DFT results

crystal, space group, case, theory, result
LaCoIn5, P4/mmm, +0.75% shear strain between [100] and [001], PBEsol, electronic density of states near the Fermi level (within about 0.2 eV) 0.385 states/eV per atom; strain energy 0.138 meV atom⁻¹; shear stress τ 0.269 GPa
In3PdRh2Y3, "P-62m, hexagonal", -, r2SCAN, electronic density of states near the Fermi level (within about 0.2 eV) 0.565 states/eV per atom